First-principles data

We ran rev-vdW-DF2 on Ir(C2H4)2 on the (100) surface of iridium (remark: a bond is so stretched that an adsorbate may be little more than its pieces) and found that its shortest iridium-iridium bond from adsorbate to surface is 2.58 Å, its shortest adsorbate-to-substrate C–Ir bond distance is 2.12 Å, its largest Ir-C bond length inside the adsorbate is 2.17 Å, its longest C–C bond in the adsorbed species is 1.50 Å, its d(Ir–H) in the adsorbate is 1.97 Å and its d(C–H) in the adsorbate is 1.16 Å.